Simulation summary

Compound; Space group; Case; Method; Remark; Distance from the Cl atom to its nearest neighbour, Zr (charge +2) [Å]
ZrO2; Pca21; interstitial Cl; r2SCAN meta-GGA; "the guest may have taken a host atom's site; this charge state isn't settled"; 2.40